Calculated properties

Compound  System  Functional  Remark  Lowest-energy charge state over the entire GaN bandgap [e]
Si on Ga's site near the interface of Si3N4 on the polar faces of GaN  1.5 Å into the GaN from interface 2, the N face, (000-1), of GaN against Si3N4, at a site bonded to 4 N  HISS  one site in one model; shallow levels aren't counted  1